Simulation summary

Task: estimate the RPBE on r2SCAN geometries result for Li migration by the interstitial mechanism in Mo2N (I41/amd) (remark: not checked against measurements; the host's order may not be its lowest; the perfect host can distort, which makes this less sure).
Answer: E_m (3D) 0.09 eV and dissolution energy of Li at the rate-limiting saddle point (reference: bulk lithium) 3.19 eV